Formula	System	Theory	Remark	log10 k_b (s⁻¹ per site, unit coverages) at 300 °C
splitting of SiHCH3* into CH3* and SiH* on the tetragonal MoSi2(112) surface with silicon as the outermost layer	-	harmonic transition-state theory on r2SCAN+rVV10//rev-vdW-DF2	the same calculation in rev-vdW-DF2 missed its lab check on barriers; the surface itself rearranges	0.5
Si–I bond scission in adsorbed SiI on Mo(110) with a Si precoverage of 16.9 × 10^14 cm⁻²	slab cell with a surface area of 1.12 nm²	harmonic transition-state theory on RPBE//rev-vdW-DF2	the barrier may be too high, as the path starts above the reactants' lowest state; the saddle has no imaginary mode on a rigid slab	9.4
surface reaction RuF2* + H* ⟶ RuF* + HF* on the Ru(0001) slab	-	harmonic transition-state theory on optB88-vdW//rev-vdW-DF2	the same calculation in rev-vdW-DF2 missed its lab check on barriers; a lower path, on which other bonds change too, may exist; a lower minimum than the products' lies just after the saddle	6.6
reaction Ti(cyclo[CCHCHCHCH])* → Ti* + cyclo[CCHCHCHCH]* on Si-terminated C54-TiSi2(111)	-	harmonic transition-state theory on optB88-vdW//rev-vdW-DF2	the same calculation in rev-vdW-DF2 missed its lab check on barriers; the surface itself rearranges	7.1
transfer of one fluorine atom from adsorbed Mo(NH)F to the Mo/N-terminated β-Mo2N(001) surface to leave adsorbed Mo(NH)	-	harmonic transition-state theory on r2SCAN+rVV10//rev-vdW-DF2	the same calculation in rev-vdW-DF2 missed its lab check on barriers; the program warned about an electronic state	10.8
adsorbate reaction HI* + F* ⟶ HF* + I* on the (111) surface of rhodium	-	harmonic transition-state theory on rev-vdW-DF2	this method missed its lab check on barriers; no saddle, as the path falls straight to the products	-2.8